HSE06 hybrid DFT gives a C substitutional on O in wurtzite ZnO (P6_3mc) (charge +1, spin 3/2, about C3v symmetry, nucleus: Zn with 4 O at 1.96 to 1.99 Å, 3.81 Å from the atom with the most spin, mean of 6 alike) (remark: this charge is never the stable one; the isotropic part lacks core polarization) a zinc-67 hyperfine interaction along the principal axis of weakest coupling of -0.65 MHz, a ⁶⁷Zn HFC tensor eigenvalue of intermediate magnitude of -0.83 MHz and a zinc-67 hyperfine interaction along the principal axis of strongest coupling of -0.85 MHz.